Simulation summary

At the DFT-HSE06 level, oxygen vacancy with incorporated fluorine near the interface between amorphous HfO<sub>2</sub> and the amorphous InGaZn<sub>4</sub>O<sub>7</sub> beneath it (d<sub>int</sub> = 6.7 Å (in a-InGaZn<sub>4</sub>O<sub>7</sub>, from interface #1)) (remark: one site in one model; a lower structure may be missing; not checked against measurements) shows an E<sub>b</sub> (positive if bound) vs. interstitial F 6.1 Å into amorphous InGaZn<sub>4</sub>O<sub>7</sub>, E<sub>F</sub> at the valence band maximum of amorphous InGaZn<sub>4</sub>O<sub>7</sub> of 0.89 eV, a binding energy versus interstitial F 6.1 Å into amorphous InGaZn<sub>4</sub>O<sub>7</sub>, positive if bound, E<sub>F</sub> at the center of the a-InGaZn<sub>4</sub>O<sub>7</sub> band gap of 0.89 eV and a binding energy (positive if bound) relative to interstitial F 6.1 Å into the amorphous InGaZn<sub>4</sub>O<sub>7</sub>, Fermi level at the CBM of amorphous InGaZn<sub>4</sub>O<sub>7</sub> of 0.89 eV. At the r2SCAN on r2SCAN+rVV10 geometries level, a surface Ti atom (bonded to 5 N, and to O of the adsorbate; 0.1 Å below the adsorbate-free surface's top heavy atom) beside intact adsorbed EtCOOH on clean TiN(100) surface (coverage = 0.86/nm2) (remark: at best metastable, as a reacted form is lower) shows a Bader effective charge of titanium in the ground state of 1.89 e and a QTAIM charge of Ti in the presence of the core hole, including the hole's charge of 1.51 e. At the r2SCAN+rVV10 level, CHF<sub>3</sub>/Si(110):H, with each top-layer Si bonded to a single H (0.80 intact molecules per nm²) shows an adsorbate net charge from Bader analysis of -0.02 e and a vacuum level shift ΔE<sub>vac</sub> due to adsorption of 0.30 eV. At the r2SCAN-D4//ωB97X-D3(BJ) level, gaseous InH2(SiMe3) (name: dihydrido(trimethylsilyl)indium) (remark: not checked against measurements) shows a vertical ionization potential of 8.32 eV, an adiabatic ionization energy (cation is a weakly bound complex of fragments) of 6.52 eV, an EA (vertical) of 0.60 eV, an EA_adiab of 0.81 eV and a vertical electron detachment energy of the anion of 1.33 eV. According to HISS, Re on Zr's site in monoclinic ZrO2 [P21/c] (net spin 2 μB at charge +1 and 3 μB at charge 0) (remark: a lower electronic state was found; such values missed their lab check) has an emission FWHM at 0 K for electron capture in charge state +1 of 0.60 eV. At the LAK on r2SCAN geometries level, an O atom (of a hydroxyl; neighbours Ga at 1.87 Å (which has 4 O), In at 2.27 Å (5 O); H at 0.993 Å; 0.99 Å from the defect) at an O vacancy holding two H (charge +2; as one H on metal and a hydroxyl; the missing O was bonded to 3 In and 1 Ga; nearest metals In at 2.1 Å, In at 2.2 Å, Ga at 2.3 Å, In at 2.4 Å and Ga at 3.4 Å) in InGaZnO<sub>4</sub> in the amorphous phase (remark: such values missed their lab check; a learned potential made the glass) shows an oxygen-17 quadrupolar coupling C_Q of 5.50 MHz and an asymmetry η<sub>Q</sub> of the quadrupole coupling tensor of 0.84. According to DFT-r2SCAN, gallium-site cobalt in GaP (net charge: -1, number of unpaired electrons: 3) has a Co off-centering distance d<sub>off</sub> of 0.00 Å. According to PBE0-D3(BJ)/SMD//B3LYP-D4, the aqueous cleavage of the Si-O bond of Si(OH)3-OSi(OH)3 (a cluster model of SiO2) by water (2 further explicit waters, in pure water, associative path) (remark: this method missed its lab check; in ωB97M-V/SMD it lies below a neighboring minimum, so is no barrier from that side) has a G<sub>rel</sub> of the 1st TS (forming Si–O bond, 25 °C, zero at separated reactants) of 55.5 kJ mol⁻¹ and a G<sub>rel</sub> of the 2nd TS (H transfer, 25 °C, reference: reactants at infinite separation) of 75.9 kJ mol⁻¹. According to ωB97M-V/SMD//B3LYP-D4, the aqueous cleavage of the B-N bond of B(OH)2-NHBH2 (a cluster model of boron nitride) by HF2⁻ (associative pathway, 3 additional explicit waters, etchant concentration 1 mol/L) (remark: this method missed its lab check) has an electronic energy of the product complex relative to the isolated reactants of -89.3 kJ mol⁻¹. According to r2SCAN-D4/SMD//B3LYP-D4, the aqueous cleavage of the In-O bond of In(OH)2(H2O)-OGa(OH)2(H2O) (a cluster model of an oxide of In, Ga, Zn or Sn, such as IGZO or ITO) by F⁻ (with 3 extra explicit water molecules and 1 M etchant, route where the new group first attaches to the metal) (remark: this method missed its lab check; the metal has fewer neighbors than in many solids, so may react far more easily than its film; the metal may hold too few waters; ωB97M-V's barriers on metals are below measured ones; forms with a further bridge, which can be much lower, were left out) has an activation free energy at 25 °C (largest rise from the reactants or any earlier minimum) of 28.1 kJ mol⁻¹ and a log10 of the reaction rate per bond in 1/s from the Eyring equation at 25 °C with 1 M etchant of 7.9. At the ωB97M-V/SMD//B3LYP-D4 level, the wet-etch step in which aqueous HF<sub>2</sub>⁻ cleaves SiCl(OH)<sub>2</sub>-Cl at the Si-Cl bond (associative pathway, 3 additional explicit waters, etchant concentration 1 mol/L) (remark: this method missed its lab check) shows a gas-phase electronic contribution to the activation free energy at 25 °C of -101.2 kJ mol⁻¹, an implicit solvation contribution to the free energy barrier at 25 °C of 66.7 kJ mol⁻¹, a vibrational zero-point term in the activation Gibbs energy at T = 25 °C of 11.3 kJ mol⁻¹, a ΔH‡_thermal (25 °C, excl. ZPE) of -1.7 kJ mol⁻¹ and an entropic contribution (−TΔS‡) to the Gibbs free energy of activation at 25 °C of 56.3 kJ mol⁻¹. At the DFT (LDA) level, a 5-layer stack of WSe2 in AbA CaC AbA CaC AcA stacking (stacking written from the bottom layer up, anion sites capitalized) (remark: not checked against measurements; the LDA lacks long-range dispersion) shows an interlayer E<sub>bind</sub> (per interface) of 12.68 meV Å⁻².